{"formula": "polar orthorhombic (Pca21) ZrO2 with Ba on 6.25% of the cation sites and Nb on 12.5% of the cation sites", "case": "stress-free, one quasi-random Zr26Nb4Ba2O64 cell", "xc": "r2SCAN+rVV10", "mean Bader charge of Nb [e]": 2.87, "mean Bader charge of Zr [e]": 2.68, "mean Bader charge of Ba [e]": 1.53, "mean Bader charge of O [e]": -1.32}